GB self-diffusion in hcp Ti (along the (112̄1)[11̄00] symmetric tilt GB)
functional: GGA-PBEsol
remark: the same calculation in r2SCAN missed its lab check; not relaxed in its magnetic state
formation energy of the Ti self-interstitial atom (SIA): 1.75 eV